[SCAN+rVV10] LiRuBr4 in I-4, No. 82: average electron effective mass = 2.73 m₀
[vdW-DF3-opt1] HfSiGe2O8 in Pmmm: average electron effective mass = 0.35 m₀
[r2SCAN+D3(BJ)] Zn2Ge2PAs3 in C2, No. 5 (remark: doubtful): average electron effective mass = 0.07 m₀
[HISS+SOC] SrPbHgO2ICl in Cm, No. 8: average electron effective mass = 0.72 m₀
[r2SCAN] FrCsAt2 in P4/mmm: average electron effective mass = 0.23 m₀
[r2SCAN] Cu2CdGeSeS3 in P1, No. 1: average electron effective mass = 0.12 m₀
[LDA] KNaMg2Bi2 in P4mm, No. 99 (remark: doubtful: the gap is so narrow that the bands may be inverted): average electron effective mass = 0.03 m₀
[GLLB-SC] Al2GaN3 in P-3m1: average electron effective mass = 0.41 m₀
[r2SCAN] YGaSe2 in R-3m, No. 166: average electron effective mass = 0.57 m₀
[LDA] BaCa2Sb2 in P-3m1, No. 164: average electron effective mass = 0.48 m₀
[LAK] CsNCO in R3m, No. 160: average electron effective mass = 0.59 m₀
[PBEsol+D3(BJ)] Na2AgCl3 in Immm, No. 71: average electron effective mass = 0.36 m₀
[HSE06] Ga2AlIn2N5 in R3m, No. 160: average electron effective mass = 0.17 m₀
[r2SCAN] TiAuGa in F-43m, No. 216: average electron effective mass = 0.81 m₀
[HSE06] Y3Se2SF3 in R32, No. 155: average electron effective mass = 0.32 m₀
[AM05] Fr2AuScBr2Cl4 in I4/mmm, No. 139: average electron effective mass = 0.53 m₀
[r2SCAN] Pb4SeS2Te in C2/m, No. 12 (remark: doubtful): average electron effective mass = 0.16 m₀
[r2SCAN] Sr2PbS3 in P-3m1, No. 164: average electron effective mass = 0.35 m₀
[TM] FrK3Br4 in Cmmm, No. 65: average electron effective mass = 0.39 m₀
[HSE06] CsLiSe in P4_2/mmc, No. 131: average electron effective mass = 0.34 m₀
[HSE06] Na2TlGaSe6 in Cm, No. 8: average electron effective mass = 0.20 m₀
[HSE06] Pb4CdTeSe4 in I4/m, No. 87: average electron effective mass = 0.20 m₀
[vdW-DF3-opt2] La2SSeH2 in P-3m1, No. 164: average electron effective mass = 0.38 m₀
[r2SCAN] Zn2GeTe4 in I-4, No. 82 (remark: doubtful): average electron effective mass = 0.40 m₀